Calculated properties

With hybrid DFT (HSE06), we obtain for Sc2YAlN4 (space group P3m1) a volume of 14 Å³ per atom.
Calculations on YZrBi (space group P4/nmm) with DFT (LDA) yield a N(E) within ~0.2 eV of EF of 0.923 states/eV per atom.
Calculations on ZnBeSe2 (space group I-42d) with DFT (PBEsol) yield a lowest zone-center optical phonon frequency (negative if imaginary) of 84.78 1/cm, an ε∞ (isotropic average) of 6.725, a directionally averaged long-wavelength refractive index of 2.593 and an optical birefringence (extraordinary minus ordinary) of -0.037.
Calculations on BaMg2CdGa (space group I4mm) with PET-MAD-S 1.6 (machine-learned potential) yield a volume of 28 Å³ per atom.
Calculations on MnInGaTe4 (space group I-4) with DFT (r2SCAN) (remark: not the ground state) yield a bulk modulus K of 29 GPa.
With PET-MAD-S 1.6 (machine-learned potential), we obtain for PbCdSn2Se4 (space group P2/m) (-0.75% uniaxial deformation along [100]) a volume of 27 Å³ per atom.
With TM, we obtain for TaV2SiC4 (space group P3m1) a N(E) within ~0.2 eV of EF of 0.595 states/eV per atom.
Calculations on InGaN2 (space group I-42d) (+1% biaxial strain in the (001) plane, other dimensions held) with DFT (r2SCAN) yield a mean nearest-neighbour (NN) spacing of 2.025 Å, a d_min(Ga–first shell) of 1.974 Å and a maximum first-shell bond length around gallium of 1.974 Å.